First-principles data

the gas-phase reaction Sn(NMe2)(OH)3 → Sn(NMe2)(OH)2 + OH
functional: CCSD(T)//PBE0-D3(BJ)
remark: not checked against measurements; the program warned about an electronic state
bond dissociation energy at 298 K (as an enthalpy): 365.0 kJ/mol

gas-phase ligand exchange BBr3 + Al(N(CH3)2)3 → BBr2N(CH3)2 + Al(N(CH3)2)2Br
functional: transition-state theory with Eckart tunneling on PW6B95-D3(BJ)//ωB97X-D3(BJ)
remark: not checked against measurements; in ωB97M-V at 300 °C it's limited by collisions, so only an upper bound; overstated, as the saddle lies below the reactants; the pair may be trapped as a complex
log₁₀ of the second-order rate constant (cm³ molecule⁻¹ s⁻¹) in the infinite-pressure limit at 100 °C: -9.7
log₁₀ of the second-order rate constant (cm³ molecule⁻¹ s⁻¹) in the infinite-pressure limit at 200 °C: -9.6
log₁₀ of the second-order rate constant (cm³ molecule⁻¹ s⁻¹) in the infinite-pressure limit at 300 °C: -9.6
log₁₀ of the second-order rate constant (cm³ molecule⁻¹ s⁻¹) in the infinite-pressure limit at 400 °C: -9.5

hexagonal NbN in P6̄m2, palladium substitutional on nitrogen
functional: r2SCAN
net Bader charge of palladium: -0.87 e
Pd site moment, m(Pd): 0 μ_B
Ω_rel: 15.4 Å^3
minimum Pd-Nb distance: 2.40 angstrom
minimum Pd-N distance: 2.93 angstrom

beta-Si₃N₄ in P6₃/m, magnesium substitutional on silicon neighboring a silicon-on-nitrogen antisite defect, N site, CN = 3 (Si), d_avg = 1.74 Å, M = 1 μB (q = -2), 0 μB (q = -3)
functional: r2SCAN
remark: the pair isn't bound at some charges; such values missed their lab check
emission FWHM at 0 K for hole capture in charge state -3: 0.56 eV

Cl-doped 2H-WSe₂ (P63/mmc, 6.25% of Se sites substituted, 2.0×10²¹ cm⁻³), layered crystal in bulk form, neutral dopant superlattice, r2SCAN+rVV10 cell parameters of the undoped host, SOC excluded
functional: HSE06 on r2SCAN+rVV10 geometries
remark: not checked against measurements
Fermi level relative to the conduction band minimum in the rigid-band model of the undoped host with the same number of electrons: 0.310 eV
g(EF) of the undoped host in the rigid-band model at equal electron concentration: 1.4e+22 per eV per cm³

reaction TiCpCl3* + SiCl3* → TiCpCl2* + SiCl4* on Si-terminated C49-TiSi2(021) (axes a < c < b)
functional: r2SCAN+rVV10//rev-vdW-DF2
remark: this method puts whole depositions too far uphill; an adsorbed state has a lower form, perhaps behind a barrier; the surface itself rearranges
reaction energy with each species adsorbed separately: -0.55 eV

aminated m-HfO₂(001) with 3.8 bridging NH₂/nm² and 3.8 bridging OH/nm², S atom (bonded to 2 H, and to Hf of the surface; donating an H bond to O) of intact adsorbed H2S, 0.95 nm⁻² coverage
functional: r2SCAN ΔSCF on r2SCAN+rVV10 geometries
remark: its lab check passed, but had no case like this; the surface is metastable, as it has a lower form
binding energy Eb of the sulfur 2p3/2 level with respect to the vacuum level of the surface without adsorbates (calibrated to one measured line): 168.46 eV

Ga on Si's site near the interface of amorphous SiO₂ on amorphous InGaZnO₄ (model 2), 2.8 Å deep in the a-SiO₂ layer measured from interface 1, bonded to 4 O
functional: TASK
remark: one site in one model; involves a charge at which the stack's own anions bond to each other; the same calculation in HSE06 missed its lab check
effective correlation energy U (negative for negative-U behavior), charge state 0: 0.10 eV

Ru substituting for Ti at the coincidence interface of C54 TiSi2(001) with Ru(0001), one solute atom per 0.79 nm², matched at 1:3 surface cells, rotated by 29.9°, Ru strained by 2% and 1.4%, with a the shortest axis and c the longest
functional: PBEsol
remark: not checked against measurements; an idealized interface, with no sites tried inside the Ru
solute segregation energy to the energetically preferred site from a substitutional site in bulk TiSi₂ (negative if bound): -0.32 eV

the product complex of the gas-phase ligand exchange MoF5 + AlH(CH3)2 → MoHF4 + Al(CH3)2F, doublet
functional: ωB97X-V
molybdenum–fluorine distance for the bond that the reaction cleaves: 2.17 angstrom
Mo–F Mayer BO (bond cleaved in the reaction): 0.32
aluminum–hydrogen distance for the bond that the reaction cleaves: 4.39 angstrom
Al–H Mayer BO (bond cleaved in the reaction): 0.00
r(Mo–H) for the bond made in the reaction: 1.66 angstrom
MBO of the Mo–H bond that forms in the reaction: 0.96

θ-Al₂O₃ in C2/m, hafnium substitutional on aluminum neighboring a hydrogen interstitial defect, charge -1, spin 1/2, on the Al site with 6 O at a mean 1.93 Å, about Cs symmetry, nucleus: O with 2 Al at 1.75 Å and 1 Hf at 2.16 Å, 2.16 Å from the atom with the most spin
functional: HSE06
p-orbital spin population in the atom's PAW sphere: 0.009 electrons

cubic BP in F4̄3m, [111] tensile deformation with full transverse and shear relaxation
functional: r2SCAN
smallest Christoffel matrix eigenvalue ρv² over all directions at 15% tensile strain: 14.2 GPa

aqueous-phase Ti–O bond breaking by the HF₂⁻ anion in titanium silicate modeled by the Ti(OH)₃-OSi(OH)₃ cluster, 3 additional explicit H₂O, etchant at 1 mol L⁻¹, path starting with binding of the new group at the metal center
functional: ωB97M-V/SMD//B3LYP-D4
remark: this method missed its lab check; includes the metal's uptake of water; the metal may hold too few waters; forms with a further bridge, which can be much lower, were left out
Eel(reactant complex) − Eel(separated reactants): -101.2 kJ/mol
electronic energy at the second saddle point (forming Ti···F bond) with the separated reactants taken as zero: -118.3 kJ/mol
third-step (H transfer) transition-state electronic energy relative to the reactants at infinite separation: -110.4 kJ/mol

diffusion of the pair of substitutional Zn and a vacancy on Si sites along the (110) twin boundary in MnP-type NiSi
functional: RPBE
remark: not checked against measurements
defect segregation energy with respect to bulk NiSi (negative = bound): -0.86 eV

interstitial H in amorphous Sn-Zn oxide (Sn:Zn = 1:1), charge +1, as a hydroxyl whose O is bonded to Zn at 2.04 Å, Zn at 2.19 Å, Sn at 2.24 Å, with the next O 2.2 Å from H
functional: r2SCAN
remark: a learned potential made the glass; this method's wavenumbers just missed their lab check
harmonic ν(O-H): 3654 cm^-1
O-H bond length: 0.972 angstrom
q_Bader(H): 0.59 e

hexagonal Si in P6₃/mmc, hexagonal-diamond structure, in shear on (10-10) along [-12-10], other stresses relaxed
functional: r2SCAN
stored elastic energy under 21% shear deformation: 171.0 meV atom⁻¹
stored elastic energy under 24.5% shear deformation: 219.1 meV atom⁻¹
stored elastic energy under 28% shear deformation: 267.9 meV atom⁻¹
stored elastic energy under 31.5% shear deformation: 314.3 meV atom⁻¹